Computed values

We ran DFT-PBEsol on calcium tungsten oxide (Ca<sub>3</sub>WO<sub>6</sub>) in R-3, rhombohedral and found that its net magnetic moment μ is 0.00 μ_B/atom.
When MgGa<sub>2</sub>SiP<sub>4</sub> in I-4, tetragonal is calculated with G0W0 from r²SCAN, the calculated E<sub>g</sub>,dir − E<sub>g</sub> (G0W0, no excitonic effects) is 0.00 eV.
When manganese aluminum silicide (MnAlSi<sub>2</sub>) in P4/nmm, tetragonal (ISPIN = 1) is calculated with DFT-r2SCAN, the formation enthalpy is 0.12 eV/atom.
We ran r²SCAN+rVV10 on Cd<sub>6</sub>Zn(SH)S<sub>6</sub>Cl in Cm, monoclinic and found that its net magnetic moment μ is 0.00 μ_B/atom.
When vanadium cobalt silicide (VCo<sub>3</sub>Si<sub>4</sub>) in R3, rhombohedral is calculated with DFT-r2SCAN, the net magnetic moment μ is 0.00 μ_B/atom.
When Y<sub>3</sub>SbO<sub>7</sub> in Cmcm, orthorhombic is calculated with DFT-r2SCAN, the V/N is 13.2 Å3/atom.
When a neutral Sb vacancy in OsPt<sub>3</sub>Sb<sub>3</sub>As<sub>3</sub>Te<sub>2</sub> in P2<sub>1</sub>, monoclinic is calculated with r²SCAN+rVV10, the total magnetic moment change ΔM upon vacancy formation is 0.93 μB.
When the (110) facet of intermetallic Li<sub>3</sub>Ni<sub>2</sub>Zn<sub>8</sub> in I-43m, cubic (ISPIN = 1) is calculated with DFT-r2SCAN, the work function is 3.88 eV.
When neodymium ruthenium germanide (Nd<sub>5</sub>RuGe<sub>3</sub>) in Pnma, orthorhombic (ISPIN = 1) is calculated with DFT-r2SCAN (remark: 4f levels left out), the calculated VBM–CBM gap is 0.00 eV.
We ran DFT-HSE06 on KLiO in Cmce and found that its net magnetic moment μ is 0.00 μ_B/atom.
We ran DFT-r2SCAN on the (111) facet of rhenium cobalt phosphide (ReCoP) in Pnma, orthorhombic and found that its work function is 4.63 eV.
When Co<sub>3</sub>(HPO<sub>3</sub>)<sub>2</sub>(OH)<sub>2</sub> in R-3m, rhombohedral is calculated with r²SCAN+U+rVV10, the density is 3.39 g/cm3 and the energy above the convex hull of competing phases is 122 meV/atom.